Computed values

| Compound | Symmetry | Method | Result |
|---|---|---|---|
| rhombohedral Al2NP | R3m | PBEsol | ρ 2.747 g/cc; average nearest-neighbor distance ⟨d_NN⟩ 2.027 Å; cell parameter a 3.447 Å; lattice constant c 17.44 Å; mean first-shell distance ⟨R⟩ for the Al site 2.082 Å |
| trigonal ordered Ga0.5Al0.5Sb | P3m1 | PBEsol | ρ 4.879 g/cc; average nearest-neighbor distance ⟨d_NN⟩ 2.656 Å; cell parameter a 4.329 Å; lattice constant c 21.41 Å; Sb-site bond length averaged over the 4 nearest neighbours 2.659 Å |
| trigonal Mo2Se9W | P-3m1 | PBEsol | ρ 5.149 g/cc; average nearest-neighbor distance ⟨d_NN⟩ 2.434 Å; cell parameter a 6.909 Å; lattice constant c 8.477 Å; Se-site bond length averaged over the 2 nearest neighbours 2.444 Å |
| orthorhombic C2O6Sn | C222 | PBE | ρ 3.567 g/cc; average nearest-neighbor distance ⟨d_NN⟩ 1.450 Å; cell parameter a 4.469 Å; unit cell dimension b 8.965 Å; lattice constant c 5.548 Å; C-site bond length averaged over the 4 nearest neighbours 1.401 Å |